{"compound": "LuSn₂NbO₆", "space_group": "R3m, No. 160", "method": "G0W0 from r2SCAN", "minimum direct band gap Eg (G0W0 on r2SCAN) [eV]": 4.02, "G₀W₀/r²SCAN gap difference Eg(direct) − Eg(fundamental) [eV]": 0.00}
{"compound": "Pa2Ru3Si", "space_group": "R-3m", "method": "DFT (PBEsol)", "theoretical density [g/cm^3]": 13.16, "DOS at EF [per eV per atom]": 1.05}
{"compound": "NaCaN", "space_group": "P4/mmm, No. 123", "method": "DFT (r2SCAN)", "E_form [eV atom⁻¹]": -0.31}
{"compound": "RbNa₃Pt₂C₄", "space_group": "C2, No. 5", "method": "r2SCAN+rVV10", "E_form [eV atom⁻¹]": -0.03}
{"compound": "RbOH (rubidium hydroxide)", "space_group": "Cmc2₁, No. 36", "method": "hybrid DFT (HSE06)", "magnetization M [μB per atom]": 0.00}
{"compound": "CaCu₂O₃", "space_group": "Pmmn, No. 59", "method": "DFT (r2SCAN)", "theoretical density [g/cm^3]": 4.89, "formation energy with respect to competing phases [meV atom⁻¹]": 34, "cohesion energy [eV atom⁻¹]": 4.63}
{"compound": "Rb₅KO₃", "space_group": "Amm2, No. 38", "method": "DFT (r2SCAN)", "E_form [eV atom⁻¹]": -1.05}
{"compound": "GdAuSn", "space_group": "Pnma, No. 62", "method": "DFT (r2SCAN)", "theoretical band gap Eg [eV]": 0.00}